compound; symmetry; method; result
AgIBr; P-1; r2SCAN+rVV10; "density-of-states mass of conduction electrons 1.2 m_0; conduction band effective density of states Nc at room temperature 3.4e+19 per cm³; energy offset of the second conduction band from the first 2.23 eV; hole mass 0.74 m_0; hole DOS effective mass 2.0 m_0; effective density of states at the valence band edge at room temperature 6.8e+19 per cm³"
CsTc(SO4)2; P-3; r2SCAN; "density-of-states mass of conduction electrons 6.2 m_0; conduction band effective density of states Nc at room temperature 3.9e+20 per cm³; energy separation to the next conduction band of the same spin 0.18 eV; energy separation to the opposite-spin conduction band minimum 1.31 eV; hole mass 14 m_0; hole DOS effective mass 9.0 m_0"
Ba2Zn3As2O2; I4/mmm; r2SCAN; "density-of-states mass of conduction electrons 0.35 m_0; conduction band effective density of states Nc at room temperature 5.3e+18 per cm³; energy offset of the second conduction band from the first 0.04 eV; hole mass 0.44 m_0; hole DOS effective mass 1.4 m_0; effective density of states at the valence band edge at room temperature 4e+19 per cm³"
AgGaCr2O8; P-3; r2SCAN; "density-of-states mass of conduction electrons 9.5 m_0; conduction band effective density of states Nc at room temperature 7.4e+20 per cm³; energy offset of the second conduction band from the first 0.09 eV; hole mass 11 m_0; hole DOS effective mass 24 m_0; effective density of states at the valence band edge at room temperature 2.9e+21 per cm³"
BaZnO2; Cmcm; r2SCAN; "density-of-states mass of conduction electrons 0.36 m_0; conduction band effective density of states Nc at room temperature 5.4e+18 per cm³; energy offset of the second conduction band from the first 1.22 eV; hole mass 2.1 m_0; hole DOS effective mass 5.3 m_0; effective density of states at the valence band edge at room temperature 3e+20 per cm³"
Sr2MnMoO6; I4/m; r2SCAN+U; "density-of-states mass of conduction electrons 4.5 m_0; conduction band effective density of states Nc at room temperature 2.4e+20 per cm³; energy separation to the next conduction band of the same spin 0.00 eV; hole mass 1.0 m_0; hole DOS effective mass 3.8 m_0; effective density of states at the valence band edge at room temperature 1.9e+20 per cm³"
Cs3AgSe; P21/m; r2SCAN+rVV10; "density-of-states mass of conduction electrons 0.86 m_0; conduction band effective density of states Nc at room temperature 2e+19 per cm³; energy offset of the second conduction band from the first 0.59 eV; hole mass 1.2 m_0; hole DOS effective mass 1.3 m_0; effective density of states at the valence band edge at room temperature 3.7e+19 per cm³"
3R-AgFeO2; -; r2SCAN+U; "density-of-states mass of conduction electrons 1.6 m_0; conduction band effective density of states Nc at room temperature 5.2e+19 per cm³; energy separation to the next conduction band of the same spin 0.02 eV; hole mass 1.8 m_0; hole DOS effective mass 3.7 m_0; effective density of states at the valence band edge at room temperature 1.8e+20 per cm³"